Calculations on monoclinic magnesium beryllium sulfide MgBeS2 [No. 8] with DFT (r2SCAN) yield a largest longitudinal e of 0.25 C/m², a largest longitudinal d of 2.9 pC/N, a largest shear d of 8.1 pC/N, a size of hydrostatic d of 0.6 pC/N, a largest longitudinal g of 43.2 mV m/N and a largest thickness coupling k2 of 0.7 %.
With DFT (r2SCAN), we obtain for orthorhombic strontium lanthanum indium oxide SrLaInO4 [No. 29] a largest longitudinal e of 0.30 C/m², a largest longitudinal d of 2.0 pC/N, a largest shear d of 5.3 pC/N, a size of hydrostatic d of 1.6 pC/N, a largest longitudinal g of 12.6 mV m/N and a largest thickness coupling k2 of 0.3 %.
With r²SCAN+rVV10 and r²SCAN, we obtain for Cd4ZnTe5 [R3m] a largest longitudinal e of 0.07 C/m², a largest longitudinal d of 1.7 pC/N, a largest shear d of 3.0 pC/N, a size of hydrostatic d of 0.2 pC/N, a largest longitudinal g of 18.7 mV m/N and a largest thickness coupling k2 of 0.1 %.
With DFT (r2SCAN), we obtain for monoclinic ScLiP2O7 [No. 4] a largest longitudinal e of 0.19 C/m², a largest longitudinal d of 2.0 pC/N, a largest shear d of 3.0 pC/N, a size of hydrostatic d of 3.2 pC/N, a largest longitudinal g of 33.1 mV m/N and a largest thickness coupling k2 of 0.4 %.
Calculations on La3MgAlS7 [P63] with DFT (r2SCAN) yield a largest longitudinal e of 1.70 C/m², a largest longitudinal d of 46.9 pC/N, a largest shear d of 48.4 pC/N, a size of hydrostatic d of 16.3 pC/N, a largest longitudinal g of 181 mV m/N and a largest thickness coupling k2 of 19.8 %.
With DFT (r2SCAN), we obtain for orthorhombic SiO2 [No. 20] a largest longitudinal e of 0.04 C/m², a largest longitudinal d of 0.7 pC/N, a largest shear d of 4.8 pC/N, a size of hydrostatic d of 0.0 pC/N, a largest longitudinal g of 19.3 mV m/N and a largest thickness coupling k2 of 0.1 %.
Calculations on hexagonal sodium manganese oxide Na6MnO4 [No. 186] with r²SCAN+U and HSE06 yield a largest longitudinal e of 0.32 C/m², a largest longitudinal d of 4.0 pC/N, a largest shear d of 5.8 pC/N, a size of hydrostatic d of 0.4 pC/N, a largest longitudinal g of 55.4 mV m/N and a largest thickness coupling k2 of 1.3 %.
Calculations on tetragonal silver magnesium tin sulfide Ag2MgSnS4 [No. 111] with DFT (r2SCAN) yield a largest longitudinal e of 0.32 C/m², a largest longitudinal d of 7.4 pC/N, a largest shear d of 13.3 pC/N, a size of hydrostatic d of 0.0 pC/N, a largest longitudinal g of 94.8 mV m/N and a largest thickness coupling k2 of 1.6 %.
With r²SCAN+rVV10 and r²SCAN, we obtain for monoclinic CaB2N2H10 [No. 5] a largest longitudinal e of 0.43 C/m², a largest longitudinal d of 15.3 pC/N, a size of hydrostatic d of 7.6 pC/N, a largest longitudinal g of 259 mV m/N, a largest thickness coupling k2 of 9.1 % and a largest shear thickness coupling k2 of 8.9 %.
Calculations on hexagonal Hg3AsSe4I [No. 186] with r²SCAN+rVV10 and r²SCAN yield a largest longitudinal e of 0.17 C/m², a largest longitudinal d of 9.5 pC/N, a largest shear d of 10.1 pC/N, a size of hydrostatic d of 5.7 pC/N, a largest longitudinal g of 97.6 mV m/N and a largest thickness coupling k2 of 1.2 %.
With r²SCAN+rVV10 and r²SCAN, we obtain for cubic ordered In0.75Al0.25As [No. 215] a largest longitudinal e of 0.05 C/m², a largest longitudinal d of 0.6 pC/N, a largest shear d of 1.1 pC/N, a size of hydrostatic d of 0.0 pC/N, a largest longitudinal g of 5.3 mV m/N and a largest thickness coupling k2 of 0.0 %.
Calculations on hexagonal lanthanum iron indium sulfide La3FeInS7 [No. 173] with r²SCAN and HSE06 yield a largest longitudinal e of 1.26 C/m², a largest longitudinal d of 29.0 pC/N, a largest shear d of 30.1 pC/N, a size of hydrostatic d of 9.8 pC/N, a largest longitudinal g of 138 mV m/N and a largest thickness coupling k2 of 11.5 %.
Calculations on orthorhombic Ag2SiTe3 [No. 36] with r²SCAN+rVV10 and r²SCAN yield a largest longitudinal e of 0.13 C/m², a largest longitudinal d of 3.1 pC/N, a largest shear d of 5.3 pC/N, a size of hydrostatic d of 1.7 pC/N, a largest longitudinal g of 29.0 mV m/N and a largest thickness coupling k2 of 0.2 %.
Calculations on rhombohedral manganese chromium titanium oxide MnCr2TiO6 [No. 146] with r²SCAN+U and HSE06 yield a largest longitudinal e of 0.95 C/m², a largest longitudinal d of 4.5 pC/N, a largest shear d of 8.4 pC/N, a size of hydrostatic d of 0.7 pC/N, a largest longitudinal g of 32.6 mV m/N and a largest thickness coupling k2 of 1.9 %.
Calculations on tetragonal titanium nickel ruthenium antimonide Ti2NiRuSb2 [No. 122] with DFT (r2SCAN) yield a largest longitudinal e of 1.25 C/m², a largest longitudinal d of 9.1 pC/N, a largest shear d of 16.7 pC/N, a size of hydrostatic d of 0.0 pC/N, a largest longitudinal g of 32.9 mV m/N and a largest thickness coupling k2 of 2.5 %.
Calculations on wurtzite LiCl with DFT (r2SCAN) yield a largest longitudinal e of 0.38 C/m², a largest longitudinal d of 18.3 pC/N, a largest shear d of 24.0 pC/N, a size of hydrostatic d of 0.8 pC/N, a largest longitudinal g of 356 mV m/N and a largest thickness coupling k2 of 8.3 %.
Calculations on rhombohedral manganese chromium tin oxide MnCr2SnO6 [No. 146] with r²SCAN+U and HSE06 yield a largest longitudinal e of 0.88 C/m², a largest longitudinal d of 4.7 pC/N, a largest shear d of 5.9 pC/N, a size of hydrostatic d of 1.9 pC/N, a largest longitudinal g of 38.4 mV m/N and a largest thickness coupling k2 of 2.4 %.
Calculations on monoclinic CuSi2P3 [No. 9] with DFT (r2SCAN) yield a largest longitudinal e of 0.32 C/m², a largest longitudinal d of 1.8 pC/N, a largest shear d of 2.6 pC/N, a size of hydrostatic d of 0.7 pC/N, a largest longitudinal g of 13.7 mV m/N and a largest thickness coupling k2 of 0.4 %.
With r²SCAN+rVV10 and r²SCAN, we obtain for monoclinic C4H2N5O6Rb [No. 7] a largest longitudinal e of 0.19 C/m², a largest longitudinal d of 10.1 pC/N, a largest shear d of 19.6 pC/N, a size of hydrostatic d of 3.1 pC/N, a largest longitudinal g of 244 mV m/N and a largest thickness coupling k2 of 2.7 %.
With r²SCAN+rVV10 and r²SCAN, we obtain for monoclinic Al2Ag2Te3Se [No. 5] a largest longitudinal e of 0.15 C/m², a largest longitudinal d of 3.4 pC/N, a largest shear d of 8.0 pC/N, a size of hydrostatic d of 0.3 pC/N, a largest longitudinal g of 40.4 mV m/N and a largest thickness coupling k2 of 0.3 %.
Calculations on half-Heusler CoHfSb with DFT (r2SCAN) yield a largest longitudinal e of 0.37 C/m², a largest longitudinal d of 2.3 pC/N, a largest shear d of 4.0 pC/N, a size of hydrostatic d of 0.0 pC/N, a largest longitudinal g of 10.7 mV m/N and a largest thickness coupling k2 of 0.2 %.
With DFT (r2SCAN), we obtain for tetragonal ordered Hg0.5Zn0.5S [No. 122] a largest longitudinal e of 0.48 C/m², a largest longitudinal d of 7.0 pC/N, a largest shear d of 13.2 pC/N, a size of hydrostatic d of 0.0 pC/N, a largest longitudinal g of 52.6 mV m/N and a largest thickness coupling k2 of 1.5 %.
Calculations on rhombohedral scandium vanadium molybdenum oxide Sc2VMoO6 [No. 146] with r²SCAN+U and HSE06 yield a largest longitudinal e of 0.91 C/m², a largest longitudinal d of 6.9 pC/N, a largest shear d of 13.7 pC/N, a size of hydrostatic d of 0.5 pC/N, a largest longitudinal g of 47.3 mV m/N and a largest thickness coupling k2 of 1.9 %.
Calculations on orthorhombic calcium magnesium tungsten nitride CaMg2WN4 [No. 31] with DFT (r2SCAN) yield a largest longitudinal e of 1.18 C/m², a largest longitudinal d of 15.0 pC/N, a largest shear d of 18.3 pC/N, a size of hydrostatic d of 3.7 pC/N, a largest longitudinal g of 128 mV m/N and a largest thickness coupling k2 of 9.2 %.
Calculations on cubic RhAsTe [No. 198] with DFT (r2SCAN) yield a largest longitudinal e of 0.20 C/m², a largest longitudinal d of 1.4 pC/N, a largest shear d of 2.4 pC/N, a size of hydrostatic d of 0.0 pC/N, a largest longitudinal g of 5.8 mV m/N and a largest thickness coupling k2 of 0.1 %.
Calculations on Ba3MgMo2O9 [C2] with r²SCAN+U and HSE06 yield a largest longitudinal e of 0.79 C/m², a largest longitudinal d of 3.7 pC/N, a largest shear d of 6.2 pC/N, a size of hydrostatic d of 4.6 pC/N, a largest longitudinal g of 17.2 mV m/N and a largest thickness coupling k2 of 1.2 %.
Calculations on monoclinic Mg3BaGeN4 [No. 8] with DFT (r2SCAN) yield a largest longitudinal e of 0.60 C/m², a largest longitudinal d of 3.1 pC/N, a largest shear d of 4.9 pC/N, a size of hydrostatic d of 2.2 pC/N, a largest longitudinal g of 20.6 mV m/N and a largest thickness coupling k2 of 1.1 %.
With r²SCAN+rVV10 and r²SCAN, we obtain for MgAl2TeSe3 [P1] a largest longitudinal e of 0.23 C/m², a largest longitudinal d of 4.4 pC/N, a largest shear d of 8.6 pC/N, a size of hydrostatic d of 0.7 pC/N, a largest longitudinal g of 61.6 mV m/N and a largest thickness coupling k2 of 1.0 %.
With DFT (r2SCAN), we obtain for tetragonal copper gallium aluminum selenide Cu2GaAlSe4 [No. 121] a largest longitudinal e of 0.02 C/m², a largest longitudinal d of 0.2 pC/N, a largest shear d of 0.6 pC/N, a size of hydrostatic d of 0.0 pC/N, a largest longitudinal g of 2.0 mV m/N and a largest thickness coupling k2 of 0.0 %.
Calculations on Bi3MnO7 [Pm] with r²SCAN+U and HSE06 yield a largest longitudinal e of 1.75 C/m², a largest longitudinal d of 12.0 pC/N, a largest shear d of 17.1 pC/N, a size of hydrostatic d of 16.6 pC/N, a largest longitudinal g of 47.8 mV m/N and a largest thickness coupling k2 of 9.6 %.
Calculations on tetragonal manganese gallium sulfide MnGa2S4 [No. 82] with r²SCAN and HSE06 yield a largest longitudinal e of 0.15 C/m², a largest longitudinal d of 2.3 pC/N, a largest shear d of 7.0 pC/N, a size of hydrostatic d of 0.0 pC/N, a largest longitudinal g of 32.1 mV m/N and a largest thickness coupling k2 of 0.3 %.
With r²SCAN+rVV10 and r²SCAN, we obtain for orthorhombic rubidium sulfide Rb2S5 [No. 19] a largest longitudinal e of 0.01 C/m², a largest longitudinal d of 0.8 pC/N, a size of hydrostatic d of 0.0 pC/N, a largest thickness coupling k2 of 0.0 %, a largest shear thickness coupling k2 of 0.4 % and a largest clamped film e31f of 0.08 C/m².